DFT results

hafnon (HfO<sub>4</sub>Si), Co<sub>Hf</sub> center, charge -2, spin 3/2, about Cs symmetry, nucleus: Hf with 8 O at 2.04 to 2.33 Å, 3.5 Å from the atom with the most spin
functional: PBEsol on HSE06 geometries
net spin within the atom's Voronoi cell: 0.002 electrons

HfZrO4 [Pc], F on O's site next to W on Hf's site, polar orthorhombic phase, Hf and Zr in alternate (001) planes, charge 0, spin 3/2, on the O site with 2 Hf and 1 Zr at a mean 2.11 Å, about C1 symmetry, nucleus: Hf with 7 O at 2.04 to 2.23 Å, 3.33 Å from the atom with the most spin
functional: DD-PBE0 on HSE06 geometries
net spin within the atom's Voronoi cell: 0.008 electrons

zinc-blende GaAs [F-43m], Si on As's site next to a vacancy of As, charge -1, spin 1/2, about C1 symmetry, nucleus: Ga with 4 As at 2.45 to 2.46 Å, 4.13 Å from the atom with the most spin
functional: r2SCAN on HSE06 geometries
remark: this charge is never the stable one
net spin within the atom's Voronoi cell: 0.028 electrons

zinc-blende Si<sub>0.5</sub>Ge<sub>0.5</sub> [F-43m], Cd<sub>Si</sub> center, an ordered alloy, charge -1, spin 1/2, about Cs symmetry, nucleus: Ge with 3 Si at 2.36 to 2.39 Å and 1 Cd at 2.52 Å, 4.14 Å from the atom with the most spin, mean of 2 alike
functional: DD-PBE0 on HSE06 geometries
remark: sensitive to the k-mesh
net spin within the atom's Voronoi cell: 0.034 electrons

sinoite (N<sub>2</sub>OSi<sub>2</sub>), Sc<sub>Si</sub> center, charge +1, spin 1, about C1 symmetry, nucleus: Si with 1 O at 1.61 Å and 3 N at 1.71 to 1.76 Å, 1.76 Å from the atom with the most spin
functional: DD-PBE0 on HSE06 geometries
net spin within the atom's Voronoi cell: 0.000 electrons

Ge, (S<sub>Ge</sub> + V<sub>Ge</sub>) complex, at the measured lattice, charge -1, spin 1/2, about Cs symmetry, nucleus: Ge with 4 Ge at 2.45 to 2.46 Å, 4.28 Å from the atom with the most spin, mean of 2 alike
functional: HSE
remark: probably depends on the cell's size; sensitive to the k-mesh
net spin within the atom's Voronoi cell: 0.020 electrons
s-orbital spin population in the atom's PAW sphere: 0.002 electrons
p contribution to the site's PAW-sphere spin magnetisation: 0.011 electrons

Si, (N<sub>Si</sub> + Se<sub>Si</sub>) complex, charge 0, spin 1/2, about C3v symmetry, nucleus: Si with 3 Si at 2.33 to 2.35 Å and 1 Se at 2.42 Å, with the most spin, mean of 3 alike
functional: PBEsol on HSE06 geometries
remark: the cell is far too small for this state; sensitive to the k-mesh
net spin within the atom's Voronoi cell: 0.050 electrons

baddeleyite-type HfO<sub>2</sub>, (Sc<sub>Hf</sub> + H<sub>i</sub>) complex, charge +1, spin 1/2, about C1 symmetry, nucleus: Sc with 7 O at 2.10 to 2.27 Å and 1 H at 2.27 Å, part of the defect, 2.27 Å from the atom with the most spin
functional: DD-PBE0 on HSE06 geometries
net spin within the atom's Voronoi cell: -0.010 electrons

baddeleyite (O<sub>2</sub>Zr), (Cl<sub>O</sub> + Ta<sub>Zr</sub>) complex, charge +1, spin 1/2, on the O site with 3 Zr at a mean 2.09 Å, about C1 symmetry, nucleus: Zr with 7 O at 2.05 to 2.26 Å, 3.49 Å from the atom with the most spin
functional: PBEsol on HSE06 geometries
net spin within the atom's Voronoi cell: 0.014 electrons

4H-CSi, Hg<sub>Si</sub> center, 4H polytype, charge 0, spin 1, on the hexagonal site of Si, about Cs symmetry, nucleus: Si with 4 C at 1.84 to 1.88 Å, 1.84 Å from the atom with the most spin
functional: HSE
net spin within the atom's Voronoi cell: 0.000 electrons
s-orbital spin population in the atom's PAW sphere: -0.003 electrons
p contribution to the site's PAW-sphere spin magnetisation: -0.006 electrons
d-projected spin magnetization within the atom's PAW sphere: 0.007 electrons

cubic O<sub>3</sub>Y<sub>2</sub> [Ia-3], Fe<sub>Y</sub> center, charge +1, spin 2, on the Y site with 6 O at a mean 2.28 Å, about Ci symmetry, nucleus: Y with 6 O at 2.22 to 2.39 Å, 3.43 Å from the atom with the most spin, mean of 2 alike
functional: PBEsol on HSE06 geometries
net spin within the atom's Voronoi cell: 0.006 electrons

quartz (O<sub>2</sub>Si) [P3<sub>2</sub>21], Cd<sub>Si</sub> center, charge +2, spin 2, about C2 symmetry, nucleus: Cd with 4 O at 2.12 to 2.13 Å, part of the defect, 2.12 Å from the atom with the most spin
functional: HSE
remark: a lower, rearranged state exists; the ground state is unsure
net spin within the atom's Voronoi cell: 0.013 electrons
s-orbital spin population in the atom's PAW sphere: -0.020 electrons
p contribution to the site's PAW-sphere spin magnetisation: -0.022 electrons
d-projected spin magnetization within the atom's PAW sphere: 0.040 electrons
atomic f spin population ρ<sub>f</sub> (PAW sphere): 0.004 electrons

beta-N<sub>4</sub>Si<sub>3</sub> [P6<sub>3</sub>/m], (B<sub>Si</sub> + Ge<sub>Si</sub>) complex, charge 0, spin 1/2, about Cs symmetry, nucleus: Si with 4 N at 1.70 to 1.81 Å, 1.81 Å from the atom with the most spin
functional: PBEsol on HSE06 geometries
net spin within the atom's Voronoi cell: 0.003 electrons

theta-Al<sub>2</sub>O<sub>3</sub>, (Hf<sub>Al</sub> + Si<sub>Al</sub>) complex, charge +1, spin 1/2, on the Al site with 4 O at a mean 1.77 Å and the Al site with 6 O at a mean 1.93 Å, about Cs symmetry, nucleus: Al with 6 O at 1.84 to 2.01 Å, 4.38 Å from the atom with the most spin
functional: DD-PBE0 on HSE06 geometries
remark: this charge is never the stable one
net spin within the atom's Voronoi cell: 0.007 electrons

GaP, (N<sub>P</sub> + V<sub>P</sub>) complex, charge 0, spin 1/2, about C1 symmetry, nucleus: Ga with 1 N at 2.03 Å and 3 P at 2.38 to 2.40 Å, 3.39 Å from the atom with the most spin
functional: PBEsol on HSE06 geometries
remark: this charge is never the stable one
net spin within the atom's Voronoi cell: 0.018 electrons

GaN, (Sc<sub>Ga</sub> + V<sub>Ga</sub>) complex, charge -1, spin 1, about Cs symmetry, nucleus: Sc with 4 N at 1.97 to 2.16 Å, part of the defect, 4.56 Å from the atom with the most spin
functional: HSE
net spin within the atom's Voronoi cell: 0.003 electrons
p contribution to the site's PAW-sphere spin magnetisation: 0.001 electrons
d-projected spin magnetization within the atom's PAW sphere: 0.002 electrons

hexagonal La<sub>2</sub>O<sub>3</sub>, Y<sub>La</sub> center, charge -1, spin 1/2, about Cs symmetry, nucleus: La with 7 O at 2.30 to 2.76 Å, 6.74 Å from the atom with the most spin
functional: DD-PBE0 on HSE06 geometries
remark: the defect's images may have set the spin's place
net spin within the atom's Voronoi cell: 0.005 electrons

β-Ga<sub>2</sub>O<sub>3</sub> [C2/m], (N<sub>O</sub> + S<sub>O</sub>) complex, charge 0, spin 1/2, on the O site with 3 Ga at a mean 1.91 Å and the O site with 3 Ga at a mean 1.87 Å, about C1 symmetry, nucleus: Ga with 4 O at 1.83 to 1.86 Å, 3.29 Å from the atom with the most spin
functional: r2SCAN on HSE06 geometries
remark: this charge is never the stable one
net spin within the atom's Voronoi cell: -0.002 electrons

InP, (O<sub>P</sub> + H<sub>i</sub>) complex, charge +1, spin 1/2, about C3v symmetry, nucleus: P with 4 In at 2.55 to 2.56 Å, 8.11 Å from the atom with the most spin, mean of 3 alike
functional: DD-PBE0 on HSE06 geometries
remark: this charge is never the stable one
net spin within the atom's Voronoi cell: 0.015 electrons

cassiterite (O<sub>2</sub>Sn), (Al<sub>Sn</sub> + Ga<sub>Sn</sub>) complex, charge -1, spin 1/2, about Cs symmetry, nucleus: Sn with 6 O at 2.04 to 2.11 Å, 3.6 Å from the atom with the most spin
functional: HSE
net spin within the atom's Voronoi cell: 0.000 electrons

cubic diamond (C), (S<sub>C</sub> + H<sub>i</sub>) complex, charge 0, spin 1/2, about Cs symmetry, nucleus: C with 4 C at 1.52 to 1.57 Å, 2.48 Å from the atom with the most spin, mean of 2 alike
functional: r2SCAN on HSE06 geometries
net spin within the atom's Voronoi cell: 0.026 electrons

bixbyite In<sub>2</sub>O<sub>3</sub>, (Al<sub>In</sub> + Zn<sub>In</sub>) complex, charge 0, spin 1/2, on the In site with 6 O at a mean 2.18 Å and the In site with 6 O at a mean 2.19 Å, about C1 symmetry, nucleus: In with 6 O at 2.13 to 2.27 Å, 4.89 Å from the atom with the most spin
functional: DD-PBE0 on HSE06 geometries
remark: a lower, rearranged state exists
net spin within the atom's Voronoi cell: 0.000 electrons

AlN, (Ca<sub>Al</sub> + Zr<sub>Al</sub>) complex, charge +1, spin 1/2, about C1 symmetry, nucleus: Ca with 5 N at 2.16 to 2.76 Å, part of the defect, 2.19 Å from the atom with the most spin
functional: DD-PBE0 on HSE06 geometries
net spin within the atom's Voronoi cell: 0.048 electrons